hybrid DFT (HSE06) gives AlCuHfNi [Imm2, #44] a density of electronic states g(E) within roughly 0.4 eV on either side of the Fermi level of 0.322 states/eV per atom.
revTPSS predicts that AsBaGeRh$_{2}$ [Fmm2, #42] has a density of electronic states g(E) within roughly 0.4 eV on either side of the Fermi level of 0.498 states/eV per atom.
DFT (LDA) predicts that Nb4ZrS9Te [P3m1] has a density of electronic states g(E) within roughly 0.4 eV on either side of the Fermi level of 0.516 states/eV per atom.
DFT (PBEsol) predicts that Mg$_{5}$Pd$_{3}$ScZn$_{3}$ [Imm2, #44] has a density of electronic states g(E) within roughly 0.4 eV on either side of the Fermi level of 0.400 states/eV per atom.
WC predicts that ZrTiN2 [P-6] has a density of electronic states g(E) within roughly 0.4 eV on either side of the Fermi level of 0.590 states/eV per atom.
AM05 predicts that V2MoCr [Cmmm] has a density of electronic states g(E) within roughly 0.4 eV on either side of the Fermi level of 0.885 states/eV per atom.
rSCAN gives AgAlY [P$\bar{6}$m2, #187] a density of electronic states g(E) within roughly 0.4 eV on either side of the Fermi level of 0.520 states/eV per atom.
AM05 gives Ga3N2As [P3m1] (+2% biaxial strain in the (10-10) plane, other dimensions held) a density of electronic states g(E) within roughly 0.4 eV on either side of the Fermi level of 0.102 states/eV per atom.